DFT results

With r²SCAN+U, we obtain for Mn2Ba2PO3F7 in No. 14 a conduction-band density-of-states effective mass of 0.53 mₑ, a CB effective density of states at 300 K of 9.5e+18 cm⁻³, an energy offset of the next same-spin conduction band of 0.88 eV, a mdh* of 28 mₑ, a valence-band effective DOS at 300 K of 3.7e+21 cm⁻³ and a ΔE to next VB (same spin) of 0.00 eV.